When zinc-blende strontium telluride is calculated with PBEsol on HSE06 bands+SOC, the direction-averaged μ_e at 300 K is 87.98 cm²/(V s).
We ran MACE-MPA-0 (machine-learned potential) on CeOsSi3 (I4mm) and found that its ΔH_f is -0.66 eV per atom.
We ran vdW-DF-cx on K2BaO2 (P-3m1) and found that its lowest optical phonon frequency at Γ (imaginary shown as negative) is 72.49 cm^-1.
When Cs2RbKH4 (Cmmm) is calculated with PET-OMat-S (machine-learned potential), the G_Hill is 7.90 GPa, the polycrystalline Young's modulus (Hill) is 19.20 GPa, the maximum zone-centre vibrational frequency of the computational cell is 741.8 cm^-1, the ΔE_mix vs. Cmmm Rb3KH4 and Cmmm Cs3KH4 is 10.79 meV per atom, the VRH Poisson's ratio is 0.215 and the aggregate compressional wave velocity V_P is 2.814 km/s.